Calculated properties

Compound; Symmetry; System; Method; Remark; Result
La3ScZn4; P4/mmm; (110)-oriented surface, 12.3 Å thick; HSE06 hybrid DFT; -; calculated band gap 0.0 eV
Y2GeSb; Cmcm; (001)-oriented surface, 4.1 Å thick; DFT-LDA; doubtful: it includes the strain energy of another functional's geometry; surface energy 1.2 J/m²
Mg2Pb4S3Se3; P1; -; HSE06 hybrid DFT; -; "calculated widest gap near the Fermi level 1.014 eV; calculated gap between filled and empty levels 1.014 eV"
Ba4Cu3O6Se; Im-3m; -; HSE06 hybrid DFT; -; density of states within about 0.4 eV of the Fermi level 0.133 states/eV per atom
Pt8Ga; I4/mmm; silver-for-platinum substitution (Ag_{Pt}) (next to 2 Ga and 10 Pt), 1 in every 24 substituted; DFT (PBEsol); -; substitution energy 0.3 eV
Cu2HfSSe2; C2/m; -; HSE06 hybrid DFT; -; calculated smallest direct gap 1.642 eV
HfMnO4; P2/c; neutral oxygen monovacancy (V_{O}) (next to 1 Hf and 2 Mn), relative to the pure elements, supercell of 24 atoms; SCAN+rVV10; "not the ground state; doubtful: it includes the strain energy of another functional's geometry"; defect formation energy 4.1 eV
Zr3HfTi2Pd6; Cmmm; -; PET-MAD-S 1.6 (machine-learned potential); -; energy of formation -0.6 eV per atom